{"compound": "AgWO3 (silver tungsten oxide)", "space_group": "Pm-3m", "method": "r2SCAN", "ratio of the second-greatest to the greatest of the three principal plasma energies": 1, "redness a* less yellowness b*": -20}
{"compound": "LiAg4SbO4", "space_group": "P2/c", "method": "r2SCAN+rVV10", "ratio of the second-greatest to the greatest of the three principal plasma energies": 0.98}
{"compound": "KNb2O5", "space_group": "I41/amd", "method": "r2SCAN", "ratio of the second-greatest to the greatest of the three principal plasma energies": 1, "mean ε2 of the transitions between bands from 800 to 2500 nm": 9.3, "mean absorption of a small sphere in water from 700 to 1350 nm [μm² per μm³]": 25.9, "mean absorption of a small sphere in water from 400 to 700 nm [μm² per μm³]": 8.5}
{"compound": "CuZnS4 (copper zinc sulfide)", "space_group": "P2_1/c", "method": "r2SCAN", "ratio of the second-greatest to the greatest of the three principal plasma energies": 0.89, "redness a* less yellowness b*": 4}
{"compound": "TaO2", "space_group": "I41/amd", "method": "r2SCAN+rVV10", "ratio of the second-greatest to the greatest of the three principal plasma energies": 1}
{"compound": "Li2MgCd", "space_group": "F-43m", "method": "r2SCAN", "ratio of the second-greatest to the greatest of the three principal plasma energies": 1}
{"compound": "Li6NiZn2Si3 (lithium nickel zinc silicide)", "space_group": "Cc", "method": "r2SCAN", "ratio of the second-greatest to the greatest of the three principal plasma energies": 0.96}
{"compound": "gamma-magnesium silver antimonide", "method": "r2SCAN", "ratio of the second-greatest to the greatest of the three principal plasma energies": 1}
{"compound": "MgAuGe (magnesium gold germanide)", "space_group": "F-43m", "method": "r2SCAN", "ratio of the second-greatest to the greatest of the three principal plasma energies": 1}
{"compound": "Hf4CN3", "space_group": "Pm-3m", "method": "r2SCAN", "ratio of the second-greatest to the greatest of the three principal plasma energies": 1}
{"compound": "YMgGa intermetallic", "space_group": "P-62m", "method": "r2SCAN", "remark": "only rough, in a semimetal", "ratio of the second-greatest to the greatest of the three principal plasma energies": 0.56}
{"compound": "nickel ditelluride (NiTe2)", "space_group": "Pa-3", "system": "wavelength: 250, thickness: 10", "method": "r2SCAN", "remark": "only rough, in a semimetal", "ratio of the second-greatest to the greatest of the three principal plasma energies": 0.81}
{"compound": "Lu2SnO2 (lutetium tin oxide)", "space_group": "I4/mmm", "method": "r2SCAN+rVV10", "ratio of the second-greatest to the greatest of the three principal plasma energies": 1}
{"compound": "Al5Zr19N24", "space_group": "P3m1", "method": "r2SCAN", "ratio of the second-greatest to the greatest of the three principal plasma energies": 1}
{"compound": "Na2MgPb", "space_group": "P63/mmc", "system": "wavelength: 250, thickness: 10", "method": "PBEsol", "remark": "only rough, in a semimetal", "ratio of the second-greatest to the greatest of the three principal plasma energies": 1}
{"compound": "KB4N4", "space_group": "P-6m2", "method": "r2SCAN", "ratio of the second-greatest to the greatest of the three principal plasma energies": 1}
{"compound": "Ca2Sn", "space_group": "P63/mmc", "method": "r2SCAN+rVV10", "remark": "only rough, in a semimetal", "ratio of the second-greatest to the greatest of the three principal plasma energies": 0.94}
{"compound": "BaTh2P3 (barium thorium phosphide)", "space_group": "P-3m1", "method": "r2SCAN+rVV10", "ratio of the second-greatest to the greatest of the three principal plasma energies": 1}
{"compound": "BaSn2 intermetallic", "space_group": "P-3m1", "method": "r2SCAN", "remark": "only rough, in a semimetal", "ratio of the second-greatest to the greatest of the three principal plasma energies": 1}
{"compound": "LiCuS4 (lithium copper sulfide)", "space_group": "P2/m", "method": "r2SCAN", "ratio of the second-greatest to the greatest of the three principal plasma energies": 0.85, "redness a* less yellowness b*": -21}
{"compound": "ScAlB4 (scandium aluminum boride)", "space_group": "P6/mmm", "method": "r2SCAN", "ratio of the second-greatest to the greatest of the three principal plasma energies": 0.72}
{"compound": "KNa2Mg2Sb4 (potassium sodium magnesium antimonide)", "space_group": "P4/nmm", "method": "r2SCAN", "ratio of the second-greatest to the greatest of the three principal plasma energies": 1}
{"compound": "BaCu2Ga", "space_group": "P63/mmc", "method": "r2SCAN+rVV10", "ratio of the second-greatest to the greatest of the three principal plasma energies": 1}
{"compound": "Li5Mg3Pd5Ge5 (lithium magnesium palladium germanide)", "space_group": "R3m", "method": "r2SCAN", "ratio of the second-greatest to the greatest of the three principal plasma energies": 1}
{"compound": "rock-salt titanium nitride", "space_group": "Fm-3m", "method": "r2SCAN", "ratio of the second-greatest to the greatest of the three principal plasma energies": 1, "mean ε2 of the transitions between bands from 800 to 2500 nm": 8.3, "mean absorption of a small sphere in water from 700 to 1350 nm [μm² per μm³]": 1.4, "mean absorption of a small sphere in water from 400 to 700 nm [μm² per μm³]": 44.8}
{"compound": "SrBi", "space_group": "P63/mmc", "method": "r2SCAN", "remark": "only rough, in a semimetal", "ratio of the second-greatest to the greatest of the three principal plasma energies": 0.84}
{"compound": "K2Pt2B (potassium platinum boride)", "space_group": "I4cm", "method": "r2SCAN", "ratio of the second-greatest to the greatest of the three principal plasma energies": 1}
{"compound": "B2 CuZn", "method": "r2SCAN+rVV10", "ratio of the second-greatest to the greatest of the three principal plasma energies": 1}
{"compound": "TaP2", "space_group": "C2/m", "method": "r2SCAN+rVV10", "remark": "only rough, in a semimetal", "ratio of the second-greatest to the greatest of the three principal plasma energies": 0.75}
{"compound": "Cs4MgC16 (cesium magnesium carbide)", "space_group": "P-3m1", "method": "r2SCAN", "ratio of the second-greatest to the greatest of the three principal plasma energies": 1, "redness a* less yellowness b*": 8}
{"compound": "AlZr4N5", "space_group": "P3m1", "method": "r2SCAN", "ratio of the second-greatest to the greatest of the three principal plasma energies": 1}
{"compound": "HgI4 (mercury iodide)", "space_group": "C2/c", "method": "r2SCAN+rVV10", "ratio of the second-greatest to the greatest of the three principal plasma energies": 0.58}